Calculated properties

Q: What does HISS give for N_O in amorphous In-Ga-Zn-O (In:Ga:Zn = 3:1:2) (where the host O had one 1.80 Å bond to Ga and two bonds to In of 2.07 and 2.24 Å) (remark: a learned potential made the glass; not checked against measurements, and a related check on crystals missed; one site in one model)?
A: The (-/+) charge transition level below the CBM is 0.66 eV and the (-/+) charge transition level above the VBM is 2.46 eV.

Task: estimate the RPBE on r2SCAN geometries result for the recoil ejection of F from the surface of initially bare TiN(100), then modified (added F: 22.4 per nm²) (kick along the outward normal to the F atom, which has 1 F-Ti bond to the surface and is outermost, 0.71 nm² cell at 0 K) (remark: not checked against measurements).
Answer: single-point removal energy of neutral F with no geometry optimization 4.88 eV

Task: estimate the HSE06//r2SCAN+rVV10 result for the reaction OH(surface) + HBr(g) → Br(surface) + H2O(g) on amorphous HfO2 with 6.7 × 10¹⁴ OH cm⁻² originally, after conversion of 5.0 × 10¹⁴ cm⁻² of them to Br (simulation cell with a 1.20 nm² cross-section parallel to the surface) (remark: not checked against measurements; a rebuilt layer, which a real surface needn't reach; one patch of a glass that a learned potential made).
Answer: mean energy of reaction for building up this coverage from zero -0.25 eV and mean differential reaction energy over the coverage step from 3.3 per nm² to this coverage 0.10 eV

Task: estimate the rev-vdW-DF2 result for subsurface interstitial C under the Ru/Si-terminated CsCl-type RuSi(110) surface (C: 1.4 at./nm², strongest-binding site 2.15–4.3 Å deep).
Answer: lowest of the three vibrational frequencies of C (host atoms fixed) 561 cm-1, middle of three vibrational eigenfrequencies with only the C atom free to move 565 cm-1 and C vibrational frequency (highest of three modes, frozen lattice) 817 cm-1

Task: estimate the detailed balance with unit sticking on rev-vdW-DF2 result for C6H6 on the (111) surface of copper (remark: this method missed its lab check on binding energies).
Answer: log10(k_des/s⁻¹) at 200 °C 9.5, log10(k_des/s⁻¹) at 300 °C 10.4 and log10(k_des/s⁻¹) at 400 °C 11.0

Task: estimate the HSE06 on r2SCAN geometries result for an O atom (bonded to 1 In and 3 Zn; 2.49 Å from the defect) at an O vacancy holding one H (charge -1; as H on metal; the missing O was bonded to 1 In and 3 Zn; nearest metals In at 1.9 Å, Zn at 1.9 Å, Zn at 2.3 Å, Zn at 2.4 Å and Zn at 3.6 Å) in a-In-Zn-O (cation ratio In:Zn = 1:2) (remark: such values missed their lab check; a learned potential made the glass; it may ionize in a larger cell; metals trap two of the electrons, and in HSE06 such forms are almost never as stable as charge +1).
Answer: ¹⁷O QCC (C_Q) -0.72 MHz

Task: estimate the r2SCAN+rVV10 result for the etch step *In + *OH + HF(g) + HF(g) → *In-F + HF(g) + H2O(g) (HF turning OH into H2O, with a second HF as the proton's relay, with its F going to In) on amorphous InGaZnO4 surface with an OH density of 6.9 nm⁻² (simulation cell with a 1.16 nm² cross-section parallel to the surface) (remark: not checked against measurements; a higher saddle may lie on the way; one patch of a glass that a learned potential made; the saddle covers only a later part of the step; the saddle covers only part of the step; the surface is metastable, as it has a lower form).
Answer: backward barrier from the adsorbed product state 0.09 eV

Q: What does rev-vdW-DF2 give for the reaction CH3CH2OH(g) → 1/2 CO2(g) + 3/2 CH4(g) (remark: not checked against measurements)?
A: The reaction energy (electronic) is -0.68 eV, the Gibbs free energy change at 200 °C for gaseous reactants and products each at 1 bar is -1.36 eV, the Gibbs free energy change at 300 °C for gaseous reactants and products each at 1 bar is -1.48 eV and the Gibbs free energy change at 400 °C for gaseous reactants and products each at 1 bar is -1.60 eV.

Task: estimate the ωB97M(2)//PBE0-D3(BJ) result for the gas-phase reaction ZnCl2 + NH3 → ZnCl(NH2) + HCl (remark: not checked against measurements).
Answer: 298 K reaction enthalpy 99.1 kJ/mol

Q: What does ωB97X-D3(BJ) give for gaseous Ni(C2Me2)(CO)3⁺ (doublet, cation of: (2-butyne)tricarbonylnickel)?
A: The net Hirshfeld charge on the Ni atom is 0.14 e, the Hirshfeld charge on the 2-butyne ligand is 0.30 e, the least positive net Hirshfeld charge on one coordinated CO is 0.18 e, the max. signed Hirshfeld charge on one CO ligand is 0.20 e, the Hirshfeld N_α − N_β for the Ni atom is 0.93 and the Hirshfeld spin population on the 2-butyne ligand is 0.04.

Q: What does scalar-relativistic r2SCAN give for an isolated pair of neutral Ne and Ge atoms (lowest electronic state found, the interaction energy over the bare nuclei's repulsion) (remark: not checked against measurements)?
A: The screening function χ at an internuclear separation of 1 Å is 0.0106, the screening function χ at an internuclear separation of 1.1 Å is 0.00710, the screening function χ at an internuclear separation of 1.2 Å is 0.00478, the screening function χ at an internuclear separation of 1.3 Å is 0.00327, the screening function χ at an internuclear separation of 1.4 Å is 0.00226 and the screening function χ at an internuclear separation of 1.5 Å is 0.00158.

Q: What does rev-vdW-DF2 give for MoOBr3 on the (110) surface of molybdenum?
A: The minimum Mo(ads)-Mo(surf) bond distance is 2.45 Å, the d(Br_ads–Mo_surf), shortest is 2.78 Å, the d(O_ads–Mo_surf), shortest is 2.10 Å, the longest intra-adsorbate Mo-Br bond length is 2.77 Å and the internal Mo-O bond length of the adsorbate is 2.15 Å.

Task: estimate the r2SCAN ΔSCF on r2SCAN+rVV10 geometries result for a B atom (in BCl2; bonded to 2 Cl, and to F of the surface) of reacted BCl3 (split into BCl2F (with F from the slab, with no bond to the surface) and Cl (on Si)) on F-terminated Si(100)-(2×1) (one F per dimer atom) (0.85 nm⁻² coverage) (remark: not checked against measurements; other products may be lower).
Answer: initial-state contribution to the B 1s core-level shift relative to B bonded to 3 Cl in gas-phase BCl3 0.48 eV

Task: estimate the r2SCAN result for the H interstitial paired with a native C interstitial in diamond (carbon) (charge +1, Cs symmetry, local vibrational mode: the 5th highest of 6 found about its light atoms, mostly of atoms other than the defect's H and C).
Answer: harmonic wavenumber 1532 cm-1

Q: What does r2SCAN+rVV10 give for the reaction Si-O + H2 → Si-H + H-O of one molecule with one Si-O bond in porous organosilicate glass (SiCOH) with two methyl groups to three Si (modelled as Si27C18O45H54) (at one 1.63 Å bond picked as typical, with the attacked Si bonded to 3 O and 1 C, and the leaving O to 2 Si at an angle of 133° to the bond) (remark: not checked against measurements; the glass is a bond-switching model)?
A: The pre-reactive complex energy relative to the separated reactants (free molecule and empty glass) is -0.07 eV.

Q: What does r2SCAN+rVV10 give for the reaction aniline → C6H6N(CH3)* + H* (in which the surface's O-C bond parts, with what it took from the surface in brackets) on (101)-oriented α-cristobalite SiO2 capped with 4.9 OCH3 per nm² of surface (cell footprint 1.63 nm²)?
A: The atoms-in-molecules (AIM) charge of the reacting O atom at the transition state is -1.45 e, the atoms-in-molecules (AIM) charge of the reacting C atom at the transition state is 0.10 e, the atoms-in-molecules (AIM) charge of the reacting N atom at the transition state is -1.18 e and the atoms-in-molecules (AIM) charge of the reacting H atom at the transition state is 0.54 e.

Task: estimate the HSE06 result for a Mg-for-Hf substitution in ordered Hf0.5Zr0.5O2 [Pc] (ordered alloy, lowest-energy configuration for each charge state) (remark: the supercell may bias an open shell's anisotropy; not checked against measurements).
Answer: change in defect formation energy at -1.5% volumetric strain under hydrostatic deformation, charge state -1, Fermi level at the VBM 23 meV, change in defect formation energy at +1.5% volumetric strain under hydrostatic deformation, charge state -1, Fermi level at the VBM -29 meV, change in defect formation energy at -2% biaxial strain in the (001) plane for charge state -1, with the Fermi level at the VBM -91 meV, change in defect formation energy at +2% biaxial strain in the (001) plane for charge state -1, with the Fermi level at the VBM 8 meV, ΔE_f (q = -1, E_F = E_VBM) at -1% strain under uniaxial stress along [100] -38 meV and ΔE_f (q = -1, E_F = E_VBM) at +1% strain under uniaxial stress along [100] 26 meV

Task: estimate the PBE0-D3(BJ)//ωB97X-D3(BJ) result for the gas-phase dissociative ionization e⁻ + GeH2(OH)2 → GeH(OH)2⁺ + H + 2 e⁻ (remark: not checked against measurements).
Answer: thermochemical reaction threshold ΔE(0 K) 10.85 eV

Q: What does r2SCAN+rVV10 give for Na on Ge's site in cristobalite-like GeSe2 [I-42d] (remark: this charge state isn't settled)?
A: The minimum Na–Se interatomic distance in charge state -3 is 2.73 Å and the off-center distance of the Na dopant, charge state -3 is 0.04 Å.

Task: estimate the r2SCAN+rVV10 result for an O atom (in ClMoO2; bonded to Mo, and to Zn of the surface) of reacted MoO2Cl2 (split into ClMoO2 (on F, O and Zn) and Cl (on Zn)) on fluorinated wurtzite ZnO(10-10), with 11.9 F per nm² (0.75 nm⁻² coverage) (remark: the surface is metastable, as it has a lower form; other products may be lower).
Answer: O-Mo bond distance 1.74 Å, O–Zn bond length to the surface 1.99 Å and z coordinate relative to the highest non-hydrogen atom of the slab without adsorbate 0.0 Å

Task: estimate the RPBE//rev-vdW-DF2 result for adsorbed BH on the (10-15) surface of ruthenium (1.35 nm² of surface per periodic cell) (remark: the surface itself rearranges).
Answer: E_form per adsorbate (mean, 20.7 nm⁻², reference states BH3(g), H2(g)) -1.36 eV, E_form per adsorbate (mean, 21.4 nm⁻², reference states BH3(g), H2(g)) -1.33 eV and E_form per adsorbate (mean, 23.6 nm⁻², reference states BH3(g), H2(g)) -1.17 eV

Q: What does r2SCAN give for diffusion of the Ru vacancy along the coincidence interface of RuAl(110) with Ti(0001) (10:18 surface unit cells, twist angle 5.3°, in-plane strain in Ti of -2.2% and -4.2%) (remark: this method missed its lab check; an idealized interface)?
A: The diffusion barrier along [001] is 2.49 eV, the diffusion barrier along [1-10] is 2.04 eV, the migration barrier along the easiest direction, referenced to bulk is -0.07 eV and the migration barrier in the easiest direction minus the bulk's, plus the segregation energy is -0.21 eV.

Task: estimate the ωB97M-V//ωB97X-D3(BJ) result for gaseous tBuNHNH2 (name: tert-butylhydrazine).
Answer: vertical ionization potential 8.93 eV and IP_ad 7.20 eV

Task: estimate the r2SCAN result for Zn-substituted polar orthorhombic ZrO2 with Zn on 3.12% of cation sites and 1.56% of the O sites vacant to compensate it ((111) film, ε_xx = ε_yy = +2%, single SQS cell (Zr31ZnO63)) (remark: not checked against measurements).
Answer: mean static dielectric constant at fixed strain 29.0, out-of-plane static dielectric constant at fixed strain 28.0, ε_∞ (mean) 4.97, ε_a at fixed strain (static, long axis) 22.3, static relative permittivity ε_r along the b axis at constant strain 31.4 and static dielectric constant along the polar c axis at fixed strain 33.5